| Compound | Space group | Theory | Result |
|---|---|---|---|
| Hg2As2O7 | P-1 | r2SCAN meta-GGA | average Bader volume per Hg atom 18.9 Å3; average Bader volume per As atom 7.9 Å3; average Bader volume per O atom 14.8 Å3 |
| α-PbBiVO5 | - | r2SCAN meta-GGA | average Bader volume per Pb atom 21.1 Å3; average Bader volume per Bi atom 21.1 Å3; average Bader volume per V atom 7.6 Å3; average Bader volume per O atom 15.9 Å3 |
| In3SnTe4 | I4/mmm | r²SCAN+rVV10 | average Bader volume per In atom 23.3 Å3; average Bader volume per Sn atom 24.9 Å3; average Bader volume per Te atom 36.7 Å3 |
| Cd(VO)2(PO4)2 | Fdd2 | r²SCAN+U | average Bader volume per Cd atom 14.8 Å3; average Bader volume per V atom 7.2 Å3; average Bader volume per P atom 2.7 Å3; average Bader volume per O atom 13.0 Å3 |
| Ru5Ga4Ge | P4/mmm | r2SCAN meta-GGA | average Bader volume per Ru atom 16.0 Å3; average Bader volume per Ga atom 10.8 Å3; average Bader volume per Ge atom 11.7 Å3 |
| Na3Fe2O6 | C2 | r²SCAN+U | average Bader volume per Na atom 7.9 Å3; average Bader volume per Fe atom 6.8 Å3; average Bader volume per O atom 14.6 Å3 |
| Y3Rh2Si2 | Pbcm | r2SCAN meta-GGA | average Bader volume per Y atom 16.3 Å3; average Bader volume per Rh atom 24.1 Å3; average Bader volume per Si atom 22.6 Å3 |
| Na2NpSe3 | C2/m | r²SCAN+rVV10 | average Bader volume per Na atom 9.6 Å3; average Bader volume per Np atom 20.2 Å3; average Bader volume per Se atom 38.2 Å3 |
| Cs4K3Au3O2 | Immm | r2SCAN meta-GGA | average Bader volume per Cs atom 39.1 Å3; average Bader volume per K atom 23.4 Å3; average Bader volume per Au atom 52.8 Å3; average Bader volume per O atom 20.4 Å3 |
| C8H10N4O2 | P2_1/c | r²SCAN+rVV10 | average Bader volume per C atom 9.7 Å3; average Bader volume per H atom 3.9 Å3; average Bader volume per O atom 15.2 Å3; average Bader volume per N atom 13.9 Å3 |
| Sc3Pd2Zn9 | Immm | r2SCAN meta-GGA | average Bader volume per Sc atom 12.1 Å3; average Bader volume per Pd atom 20.2 Å3; average Bader volume per Zn atom 16.5 Å3 |
| Ca2Rh4InGe3 | P-4m2 | r2SCAN meta-GGA | average Bader volume per Ca atom 13.5 Å3; average Bader volume per Rh atom 21.7 Å3; average Bader volume per In atom 18.4 Å3; average Bader volume per Ge atom 17.7 Å3 |
| TaMoRhPt | Pmmm | r2SCAN meta-GGA | average Bader volume per Ta atom 12.8 Å3; average Bader volume per Mo atom 14.0 Å3; average Bader volume per Rh atom 15.9 Å3; average Bader volume per Pt atom 18.5 Å3 |
| ScZr4S8 | R-3m | r2SCAN meta-GGA | average Bader volume per Sc atom 10.4 Å3; average Bader volume per Zr atom 12.8 Å3; average Bader volume per S atom 27.0 Å3 |
| Pd5Au7 | C2/m | r2SCAN meta-GGA | average Bader volume per Pd atom 15.4 Å3; average Bader volume per Au atom 17.4 Å3 |
| CsHfS3 | C2/c | r²SCAN+rVV10 | average Bader volume per Cs atom 36.8 Å3; average Bader volume per Hf atom 12.5 Å3; average Bader volume per S atom 31.6 Å3 |